First-principles data

## Sr2HfRuO6 in C2/m, +1% biaxial strain in the (100) plane
PBEsol results
lattice parameter a: 9.747 angstrom
b-axis length: 5.683 angstrom
length of lattice vector c: 5.729 angstrom
mass per unit volume: 7.107 g cm⁻³
nearest-neighbor distance averaged over all atoms: 2.105 angstrom
shortest O nearest-neighbour distance: 1.965 angstrom